Tl2PbPuS4 (P2/m)
functional: r2SCAN+rVV10
hole mass along the b-axis: 0.25 m₀
hole effective mass at 2° from [101]: 0.31 m₀
hole effective mass at 6° from [10−1]: 2.9 m₀

BiPb₂NaCl₈ (P2/m)
functional: r2SCAN+rVV10
electron band mass: 1.40 m₀